Calculated properties

| Compound | System | Method | Remark | Thermodynamic threshold energy at 0 K [eV] |
|---|---|---|---|---|
| the gas-phase dissociative electron attachment e⁻ + SiH2(NEt2)2 → SiH2(NEt2) + NEt2⁻ | - | B2GP-PLYP-D3(BJ)//ωB97X-D3(BJ) | not checked against measurements | 3.27 |
| the gas-phase dissociative ionization e⁻ + Hf(SiH3)Cl3 → HfCl3 + SiH3⁺ + 2 e⁻ | - | ωB97M-V//ωB97X-D3(BJ) | not checked against measurements | 10.65 |
| the gas-phase dissociative ionization e⁻ + TaF5(SMe2) → TaF5⁺ + Me2S + 2 e⁻ | - | ωB97M-V//ωB97X-D3(BJ) | not checked against measurements | 14.36 |
| gas-phase dissociative ionization e⁻ + Zr(NEtMe)2 → Zr(NEtMe) + NEtMe⁺ (rearranged) + 2 e⁻ | - | PBE0-D3(BJ)//ωB97X-D3(BJ) | not checked against measurements; a ground state's spin is unsure | 9.15 |
| the gas-phase dissociative ionization e⁻ + ZrCl3(OSiMe3) → ZrCl2(OSiMe3) + Cl⁺ + 2 e⁻ | - | r2SCAN-D4//ωB97X-D3(BJ) | not checked against measurements | 18.08 |
| electron-impact ion-pair formation from gas-phase SiCl(OSiH$_{3}$) giving Si(OSiH$_{3}$)⁺ and Cl⁻ | - | ωB97M-V//ωB97X-D3(BJ) | not checked against measurements | 7.23 |
| the gas-phase ion-pair formation e⁻ + COS → CS⁺ + O⁻ + e⁻ | - | r2SCAN-D4//ωB97X-D3(BJ) | not checked against measurements | 17.02 |
| the gas-phase dissociative electron attachment e⁻ + YCl2Br → YCl2⁻ + Br | - | CCSD(T)//ωB97X-D3(BJ) | not checked against measurements | 3.00 |
| the gas-phase dissociative ionization e⁻ + TeF2 → TeF + F⁺ + 2 e⁻ | - | ωB97M-V//ωB97X-D3(BJ) | not checked against measurements | 21.05 |
| the gas-phase dissociative electron attachment e⁻ + SiMeBr3 → SiMeBr2 + Br⁻ | - | CCSD(T)//ωB97X-D3(BJ) | not checked against measurements | 0.68 |
| gas-phase EI fragmentation pathway ClO$_{2}$F + e⁻ → ClO$_{2}$ + F⁺ + 2e⁻ | - | ωB97M-V//ωB97X-D3(BJ) | not checked against measurements | 19.56 |
| gas-phase dissociative ionization e⁻ + TaCl4(NEt2) → TaCl3(NEt2) + Cl⁺ + 2 e⁻ | - | B2GP-PLYP-D3(BJ)//ωB97X-D3(BJ) | not checked against measurements | 16.79 |
| gas-phase dissociative ionization e⁻ + Ni(C2Me2)(CO)2 → Ni(C2Me2)(CO)⁺ + CO + 2 e⁻ | C2Me2: 2-butyne | PBE0-D3(BJ)//ωB97X-D3(BJ) | not checked against measurements; the double hybrid and the other functionals disagree | 8.29 |
| gas-phase ion-pair formation e⁻ + BH2Me → BHMe⁺ + H⁻ + e⁻ | - | B2GP-PLYP-D3(BJ)//ωB97X-D3(BJ) | not checked against measurements | 10.79 |
| gas-phase EI fragmentation pathway PO(OH)$_{2}$ + e⁻ → P(OH)$_{2}$ + O⁺ + 2e⁻ | - | ωB97M-V//ωB97X-D3(BJ) | not checked against measurements | 19.12 |
| gas-phase DI channel e⁻ + InHBr$_{2}$ → 2e⁻ + InHBr⁺ + Br | - | B2GP-PLYP-D3(BJ)//ωB97X-D3(BJ) | not checked against measurements | 10.62 |
| gas-phase dissociative ionization e⁻ + MeN=CH2 → H2CN + CH3⁺ + 2 e⁻ | parent molecule: N-methylmethanimine | PBE0-D3(BJ)//ωB97X-D3(BJ) | - | 13.00 |
| gas-phase dissociative electron attachment e⁻ + Si(OMe)3(OAc) → Si(OMe)3⁻ + OAc | - | B2GP-PLYP-D3(BJ)//ωB97X-D3(BJ) | not checked against measurements | 4.08 |
| gas-phase dissociative ionization e⁻ + InCl2(NMe2) → InCl(NMe2) + Cl⁺ + 2 e⁻ | - | ωB97M-V//ωB97X-D3(BJ) | not checked against measurements | 16.72 |
| gas-phase dissociative ionization e⁻ + Fe(acac) → Fe⁺ + acac + 2 e⁻ | acac: acetylacetonato | r2SCAN-D4//ωB97X-D3(BJ) | not checked against measurements; a ground state's spin is unsure | 11.54 |
| NiPr$_{2}$⁻ + SiCl$_{3}$ fragmentation channel in DEA to gaseous SiCl$_{3}$(NiPr$_{2}$) | - | B2GP-PLYP-D3(BJ)//ωB97X-D3(BJ) | not checked against measurements | 3.39 |
| gas-phase ion-pair formation e⁻ + RuCpH(CO) → RuCpH⁻ + CO⁺ + e⁻ | - | ωB97M-V//ωB97X-D3(BJ) | not checked against measurements; a ground state's spin is unsure | 15.63 |
| PF$_{3}$⁻ + RhCl fragmentation channel in DEA to gaseous RhCl(PF$_{3}$) | - | r2SCAN-D4//ωB97X-D3(BJ) | not checked against measurements; a ground state's spin is unsure | 2.32 |
| gas-phase dissociative ionization e⁻ + IrCp(CO)(py) → IrCp(CO)⁺ + pyridine + 2 e⁻ | py: pyridine | PBE0-D3(BJ)//ωB97X-D3(BJ) | not checked against measurements | 8.79 |
| Cl atom elimination upon electron attachment to isolated SnCl$_{4}$(NH$_{3}$) yielding SnCl$_{3}$(NH$_{3}$)⁻ as fragments held weakly together | - | ωB97M-V//ωB97X-D3(BJ) | not checked against measurements | -0.19 |
| gas-phase ion-pair formation e⁻ + MoCp(allyl) → MoCp⁺ + allyl⁻ + e⁻ | - | PBE0-D3(BJ)//ωB97X-D3(BJ) | not checked against measurements; a ground state's spin is unsure | 9.00 |
| the gas-phase dissociative ionization e⁻ + POF3 → POF2⁺ + F + 2 e⁻ | - | B2GP-PLYP-D3(BJ)//ωB97X-D3(BJ) | not checked against measurements | 16.00 |
| the gas-phase dissociative electron attachment e⁻ + MoCpMe → MoCp⁻ + CH3 | - | CCSD(T)//ωB97X-D3(BJ) | not checked against measurements; some of this molecule's thresholds have a large triples correction | 2.03 |
| the gas-phase dissociative electron attachment e⁻ + Co(CO)(NO)(NCMe) → Co(CO)(NCMe)⁻ + NO | NCMe: acetonitrile | PBE0-D3(BJ)//ωB97X-D3(BJ) | not checked against measurements; a ground state's spin is unsure | 1.21 |
| the gas-phase dissociative ionization e⁻ + InOI → InI + O⁺ + 2 e⁻ | - | ωB97M-V//ωB97X-D3(BJ) | not checked against measurements | 16.01 |
| the gas-phase dissociative electron attachment e⁻ + WO2(NH2) → WO(NH2)⁻ + O | - | CCSD(T)//ωB97X-D3(BJ) | not checked against measurements; a ground state's spin is unsure | 6.19 |
| RuCl⁻ formation through loss of neutral OH in DEA to gaseous RuCl(OH) | - | r2SCAN-D4//ωB97X-D3(BJ) | not checked against measurements | 2.46 |